{"formula": "Ge4Si4B9As8N9", "sg": "P3m1", "xc": "r²SCAN", "density [g/cm³]": 3.47, "energy above competing phases [meV/atom]": 17, "cohesive energy [eV/atom]": 5.34}
{"formula": "Li1 O2 Si1 Ti2", "sg": "P6_3/mmc, No. 194", "xc": "r²SCAN", "magnetic moment [μB per atom]": 0.00}